1. PbTh₂C (R-3m, No. 166): r2SCAN field gradient Vzz (Th) 4.70 ×10²¹ V/m², field gradient's asymmetry (Th) 0.00, quadrupole coupling size (Th) 354 MHz, highest NQR line (Th) 106 MHz, field gradient Vzz (Pb) -81.6 ×10²¹ V/m², field gradient's asymmetry (Pb) 0.00
2. LaTlOSe (C2/m, No. 12): r2SCAN+rVV10 field gradient Vzz (Tl) -13.3 ×10²¹ V/m², field gradient's asymmetry (Tl) 0.62, field gradient Vzz (La) 6.97 ×10²¹ V/m², field gradient's asymmetry (La) 0.01, quadrupole coupling size (La) 34.7 MHz, highest NQR line (La) 7.44 MHz
3. MnNi2 (C2/m): r2SCAN field gradient Vzz (Mn) 0.50 ×10²¹ V/m², field gradient's asymmetry (Mn) 0.10, quadrupole coupling size (Mn) 3.99 MHz, highest NQR line (Mn) 1.20 MHz
4. CrGeOS (Amm2): r2SCAN+rVV10 field gradient Vzz (Cr) 2.45 ×10²¹ V/m², field gradient's asymmetry (Cr) 0.75, quadrupole coupling size (Cr) 8.87 MHz, highest NQR line (Cr) 4.83 MHz, field gradient Vzz (Ge) 3.00 ×10²¹ V/m², field gradient's asymmetry (Ge) 0.26